Calculated properties

According to HSE, YCuOTe [P4/nmm] has a volume per atom of 19 Å³ per atom.
At the r²SCAN level, Ti6TaSnO [Pmn21] shows a volume per atom of 16 Å³ per atom.